Computed values

Q: What does DFT-PBEsol give for orthorhombic GaSr<sub>2</sub>Ge (Amm2, orthorhombic)?
A: The bulk modulus is 38 GPa.

Task: estimate the DFT-r2SCAN result for TiCuAl2 (P4/mmm).
Answer: bulk modulus 127 GPa

Task: estimate the DFT-PBEsol result for KSc2FeO6 (R-3).
Answer: bulk modulus 105 GPa

Q: What does DFT-HSE06 give for ZrCoGe (P4/nmm)?
A: The bulk modulus is 168 GPa.

Q: What does BEEF-vdW give for orthorhombic ordered PbSbO<sub>2</sub>Br<sub>0.5</sub>Cl<sub>0.5</sub> (Amm2, orthorhombic)?
A: The bulk modulus is 44 GPa.

Task: estimate the DFT-HSE06 result for NbMoPt6 (P-6m2).
Answer: bulk modulus 288 GPa

Q: What does DFT-PBEsol give for hexagonal MoTi<sub>2</sub>Ta<sub>2</sub>P<sub>5</sub> (P-6m2, hexagonal)?
A: The bulk modulus is 184 GPa.

Task: estimate the DFT-PBEsol result for wolframite-type gallium tantalate.
Answer: bulk modulus 212 GPa

Task: estimate the DFT-PBEsol result for TaNbCr4 (F-43m).
Answer: bulk modulus 254 GPa

Task: estimate the DFT-PBEsol result for orthorhombic ordered Mg<sub>0.2</sub>Zn<sub>0.8</sub>Se<sub>0.8</sub>Te<sub>0.2</sub> (Imm2, orthorhombic).
Answer: bulk modulus 58 GPa

Task: estimate the rVV10 result for ZrSn2Te6 (R-3) (remark: doubtful: it relaxed to a cell whose proportions differ from the given one's by over 8%).
Answer: bulk modulus 37 GPa

Q: What does DFT-PBEsol give for cubic LaBa<sub>3</sub> (Fm-3m, cubic)?
A: The bulk modulus is 13 GPa.

Q: What does MACE-MPA-0 (machine-learned potential) give for hexagonal AuNb<sub>4</sub>C<sub>2</sub>S (P-6m2, hexagonal)?
A: The bulk modulus is 163 GPa.

Task: estimate the HISS result for orthorhombic SnPdSb<sub>2</sub> (Cmmm, orthorhombic).
Answer: bulk modulus 73 GPa

Q: What does DFT-PBEsol give for tetragonal BiZn<sub>2</sub>Pb<sub>2</sub>SbF<sub>2</sub> (P4mm, tetragonal)?
A: The bulk modulus is 53 GPa.

Q: What does DFT-PBEsol give for Ca2CuAuN (P4/mmm)?
A: The bulk modulus is 79 GPa.

Q: What does AM05 give for KIBr2 (R-3m)?
A: The bulk modulus is 11 GPa.

Q: What does MACE-MPA-0 (machine-learned potential) give for trigonal Zn<sub>2</sub>Au<sub>2</sub>MgBa (P-3m1, trigonal)?
A: The bulk modulus is 49 GPa.

Task: estimate the DFT-PBEsol result for orthorhombic Sn<sub>2</sub>CrTiO<sub>8</sub> (Immm, orthorhombic).
Answer: bulk modulus 215 GPa

Task: estimate the DFT-PBEsol result for trigonal AlYN<sub>2</sub> (P3m1, trigonal).
Answer: bulk modulus 138 GPa

Q: What does DFT-PBEsol give for AlGa3S4Te2 (Cm)?
A: The bulk modulus is 27 GPa.

Q: What does DFT (LDA) give for cubic AgPdYMg (F-43m, cubic)?
A: The bulk modulus is 96 GPa.

Task: estimate the DFT-PBEsol result for orthorhombic ordered Cs<sub>2</sub>AuSb<sub>0.5</sub>As<sub>0.5</sub> (Amm2, orthorhombic).
Answer: bulk modulus 16 GPa

Task: estimate the vdW-DF-cx result for rhombohedral AlInMgO<sub>4</sub> (R3m, rhombohedral).
Answer: bulk modulus 155 GPa

Task: estimate the PET-MAD-S 1.6 (machine-learned potential) result for rhombohedral ordered Si<sub>2.5</sub>GeSn<sub>0.5</sub>C (R3m, rhombohedral).
Answer: bulk modulus 90 GPa

Task: estimate the DFT (LDA) result for trigonal ordered Hg<sub>0.25</sub>Cd<sub>0.75</sub>Se<sub>0.25</sub>Te<sub>0.75</sub> (P3m1, trigonal).
Answer: bulk modulus 47 GPa

Task: estimate the DFT-HSE06 result for hexagonal AgNiNb (P6<sub>3</sub>/mmc, hexagonal).
Answer: bulk modulus 177 GPa

Q: What does PET-OMat-S (machine-learned potential) give for tetragonal In<sub>4</sub>AuPd (P4/mmm, tetragonal)?
A: The bulk modulus is 56 GPa.

Task: estimate the PET-OMat-S (machine-learned potential) result for tetragonal ZnRuLaB<sub>2</sub> (I-4m2, tetragonal).
Answer: bulk modulus 113 GPa

Task: estimate the PET-MAD-S 1.6 (machine-learned potential) result for monoclinic ordered Hf<sub>0.5</sub>Zr<sub>0.5</sub>MoSi (Cm, monoclinic).
Answer: bulk modulus 159 GPa

Q: What does DFT-PBEsol give for Y3LiCu2 (P4/mmm)?
A: The bulk modulus is 51 GPa.

Task: estimate the DFT-PBEsol result for rhombohedral AgAuPdLa (R3m, rhombohedral).
Answer: bulk modulus 87 GPa